DFT results

KO2Pr in R-3m, #166 by DFT-r2SCAN => rms thermal displacement of K atoms parallel to c at 298 K 0.104 Å, u_rms,⊥c(K, 298 K) 0.125 Å, rms thermal displacement of Pr atoms parallel to c at 298 K 0.090 Å, u_rms,⊥c(Pr, 298 K) 0.065 Å, rms thermal displacement of O atoms parallel to c at 298 K 0.093 Å, u_rms,⊥c(O, 298 K) 0.086 Å